First-principles data

* Ag2CaSnO4 (space group P2/m), on the lattice of K2CaSnO4: PBEsol calculated E_gap 0.0 eV
* AcCd2BiO6 (space group #146), R3 order with 62% unlike pairs: HSE06 calculated E_gap 2.0 eV
* Na3GaI4 (space group #139), +3% uniaxial strain along [110]: AM05 calculated E_gap 2.1 eV
* RhSbS (space group #31), +1.5% uniaxial strain along [100], other dimensions held: HSE06 calculated E_gap 0.6 eV
* SnGeSc4S8 (space group #160), on the lattice of SnGeSc4Se8: PBEsol0 calculated E_gap 2.6 eV
* PbSiN2 (space group #122): HSE12 calculated E_gap 1.2 eV
* C2HCl5 (space group #62), +1.6% uniaxial strain along [001]: LDA calculated E_gap 4.4 eV
* La3Ni2 (space group I4/mmm): HSE06 calculated E_gap 0.0 eV
* C18H4Cl4As4S4 (space group #2), at 1 GPa: RS-DDH calculated E_gap 1.9 eV
* CaCdPH (space group #186), on the lattice of CaMgPH: r2SCAN calculated E_gap 1.4 eV
* Zr2I4BrCl (space group Pm), at 1.5 GPa: HSE12s calculated E_gap 0.6 eV
* chalcopyrite AgGaS2 (space group #122), +2.4% biaxial strain in the (100) plane: r2SCAN0 calculated E_gap 3.1 eV; vs experimental value: unstrained AgGaS2 (I-42d): band gap = 2.73 eV
* Co3Ge2 (space group #123): PBEsol+DMFT calculated E_gap 0.0 eV
* HfPtSe4 (space group C2/m): rSCAN calculated E_gap 0.2 eV
* Sr2Mn4Si3Ge (space group #38): HSEsol calculated E_gap 0.0 eV
* CsBrCl2 (space group #194): HSE06 calculated E_gap 4.0 eV
* Ga2B2As3Sb (space group #156), -2% biaxial strain in the (10-10) plane: LDA calculated E_gap 0.0 eV
* B19 TiPt: SG4 calculated E_gap 0.0 eV
* Mg4YSe5 (space group I4/mmm): MS0 calculated E_gap 0.0 eV
* rhombohedral V2O3, +1% uniaxial strain along [11-20]: HSE06 (remark: doubtful) calculated E_gap 0.7 eV; vs experimental value: unstrained V2O3 (phase not stated): band gap = 0.66 eV (70 K)
* Zn8AlGa (space group #12): HSE06 (remark: doubtful: it relaxed to a cell whose proportions differ from the given one's by over 8%) calculated E_gap 0.0 eV
* Ag3In5 (space group #8): HSE06 calculated E_gap 0.0 eV
* Na2ZnBr2I2 (space group #1), on the lattice of Ag2ZnBr2I2: HSE06 calculated E_gap 4.4 eV
* GeSe2 (space group #15), on the lattice of SiSe2: LMBJ calculated E_gap 0.8 eV; vs experimental value: unstrained GeSe2 (amorphous): optical gap = 2.1 eV (298 K)